Crystal  Space group  System  Method  Remark  Step binding energy (most stable step site vs. most stable terrace site, positive if the step is favored) [eV]  Step energy change Δβ per unit length (N moved from terrace to step) [meV/Å]  log₁₀(θ$_{step}$/θ$_{terrace}$) for the most favorable step and terrace sites in the dilute Boltzmann limit at 25 °C  log₁₀(θ$_{step}$/θ$_{terrace}$) for the most favorable step and terrace sites in the dilute Boltzmann limit at 200 °C  log₁₀(θ$_{step}$/θ$_{terrace}$) for the most favorable step and terrace sites in the dilute Boltzmann limit at 400 °C
Cu  Fm$\bar{3}$m, no. 225  atomic N_ads on the (111) face, (332) vicinal, no reconstruction, step B (close-packed, triangular microfacet), 11.7 Å terraces, 1 N/7.6 Å of step  RPBE on rescaled PBEsol geometries  not checked against measurements  0.24  -31  4.0  2.5  1.8